Calculated properties

MoCl5 adsorbed on bare MgO(100), coverage 0.71 per nm², intact | r2SCAN+rVV10 (remark: a bond of the surface opens) | shortest Cl(adsorbate)-Mg(surface) bond length 2.56 Å | shortest Mo(adsorbate)-O(surface) bond length 1.86 Å | largest adsorption-induced change in Mo-Cl bond length 0.165 Å